Simulation summary

Ag4AuZn8 (space group #25) by r²SCAN -> ⟨V_Bader⟩(Ag) 17.8 Å3, ⟨V_Bader⟩(Au) 20.8 Å3, ⟨V_Bader⟩(Zn) 13.8 Å3
Cs2CaZnBi2 (space group #72) by r2SCAN+rVV10 -> ⟨V_Bader⟩(Cs) 43.3 Å3, ⟨V_Bader⟩(Ca) 16.6 Å3, ⟨V_Bader⟩(Zn) 20.9 Å3, ⟨V_Bader⟩(Bi) 55.1 Å3
BaAlF5 (space group C2/c) by r²SCAN -> ⟨V_Bader⟩(Ba) 24.0 Å3, ⟨V_Bader⟩(Al) 3.0 Å3, ⟨V_Bader⟩(F) 14.2 Å3
Y8Te3Se3S (space group #166) by r2SCAN+rVV10 -> ⟨V_Bader⟩(Y) 19.3 Å3, ⟨V_Bader⟩(Te) 41.2 Å3, ⟨V_Bader⟩(Se) 33.1 Å3, ⟨V_Bader⟩(S) 27.7 Å3
Ba6AgAu (space group #148) by r²SCAN -> ⟨V_Bader⟩(Ba) 54.2 Å3, ⟨V_Bader⟩(Ag) 57.0 Å3, ⟨V_Bader⟩(Au) 56.9 Å3
V2Mo3Ru (space group #141) by r²SCAN -> ⟨V_Bader⟩(V) 10.6 Å3, ⟨V_Bader⟩(Mo) 15.9 Å3, ⟨V_Bader⟩(Ru) 17.8 Å3
Dy2CuGe6 (space group Amm2) by r²SCAN -> ⟨V_Bader⟩(Dy) 16.8 Å3, ⟨V_Bader⟩(Cu) 13.9 Å3, ⟨V_Bader⟩(Ge) 21.0 Å3
Nb2NiSeS4 (space group Cmcm) by r2SCAN+rVV10 -> ⟨V_Bader⟩(Ni) 11.7 Å3, ⟨V_Bader⟩(Nb) 12.0 Å3, ⟨V_Bader⟩(Se) 25.8 Å3, ⟨V_Bader⟩(S) 24.8 Å3